Simulation summary

We ran PET-OMat-S (machine-learned potential) on monoclinic Pt6Ni5Al [C2/m, no. 12] and found that its modulus of rigidity (Hill average) is 79.68 GPa, its E_VRH is 212.2 GPa, its Poisson's ratio νH in the Hill approximation is 0.332, its aggregate compressional wave velocity VP is 4.547 km/s, its polycrystalline transverse sound velocity is 2.281 km/s and its Debye temperature ΘD from the average sound velocity is 320.1 K. We ran r2SCAN+D4 on the (11-20) rhombohedral Ba2AuCu surface [R3m, no. 160] (6.8 Å thick film) and found that its E_vac − EF is 2.56 eV. When the (100) surface of Ba3Pd4Zn4 [I-43m] (7.9 Å film) is calculated with HSE06 hybrid DFT, the E_vac − EF is 3.57 eV. We ran HSE06 hybrid DFT on tetragonal ordered SrTa0.5Nb0.5O3 [P4/mmm, no. 123] and found that its DOS near EF (about ±0.4 eV) is 0.192 states/eV per atom. When the (11-20) surface of ScSH [P-6m2] (5.2 Å film) is calculated with HSE03, the E_vac − E_CBM is 3.54 eV. We ran HSE06 hybrid DFT on the Ni_i^{0} defect in tetragonal Sr2Pt4NiGa3 [P-4m2, no. 115] (30-atom supercell, elemental reference states) (remark: doubtful: it includes the strain energy of another functional's geometry) and found that its formation energy is 1.57 eV. We ran DFT (PBEsol) on the (100) surface of IrO2 [P42/mnm] (9.0 Å film) and found that its E_vac − EF is 6.36 eV. When the B_C defect (site 2 of 2) in monoclinic Rb2PtC4N4 [C2/c, no. 15] (on 1 of 16 sublattice sites) is calculated with mBEEF, the theoretical widest DOS gap near the Fermi level EF is 2.140 eV and the theoretical E_LUMO − E_HOMO is 0.693 eV.